Calculated properties

Task: estimate the r2SCAN+U shifted to the HSE06 gap result for double perovskite lanthanum nickel manganite (P2₁/c).
Answer: index of refraction at 589 nm almost perpendicular to the ab-plane 2.50, RI at 589 nm (along b) 2.51 and index of refraction at 589 nm along a principal axis tilted 6° from a 2.54

Q: What does r2SCAN+rVV10 shifted to the HSE06 gap give for PdZnCl₆ (P3̄1c)?
A: The index of refraction at 589 nm for light polarized perpendicular to the c-axis is 2.59 and the refractive index along the c axis at 589 nm is 2.52.

Task: estimate the r2SCAN+U shifted to the HSE06 gap result for WCrO₄ (Cmmm).
Answer: refractive index at 589 nm for light polarized along a 2.77, RI at 589 nm (along b) 2.59 and refractive index along the c axis at 589 nm 2.63

Task: estimate the r2SCAN+rVV10 shifted to the HSE06 gap result for C₂H₈Cl₂CoN₄S₂ (Cc).
Answer: RI at 589 nm (along b) 1.67, refractive index along the c axis at 589 nm 1.78 and RI (589 nm, ⊥ bc plane) 1.87

Q: What does r2SCAN shifted to the HSE06 gap give for RuNaKO₄ (P2₁/m)?
A: The index of refraction at 589 nm for light polarized almost perpendicular to the ac-plane is 1.90, the principal refractive index at 589 nm (axis inclined 6° to c) is 1.92 and the n(589 nm) nearly ⊥ bc is 2.01.

Q: What does r2SCAN+U+rVV10 shifted to the HSE06 gap give for MnRbIBr₂ (P2₁/m)?
A: The refractive index along the c axis at 589 nm is 1.84, the RI at 589 nm (along b) is 1.86 and the RI (589 nm, ⊥ bc plane) is 1.90.

Task: estimate the r2SCAN+rVV10 shifted to the HSE06 gap result for BiLi₂KCl₆ (R3̄).
Answer: index of refraction at 589 nm for light polarized perpendicular to the c-axis 1.85 and refractive index along the c axis at 589 nm 1.79

Q: What does r2SCAN shifted to the HSE06 gap + spin-orbit coupling give for Pb₂Cs₂TeSe₂ (C2/m)?
A: The principal refractive index at 589 nm (axis inclined 22° to c) is 2.54, the RI at 589 nm (along b) is 3.02 and the index of refraction at 589 nm along a principal axis tilted 50° from a is 3.57.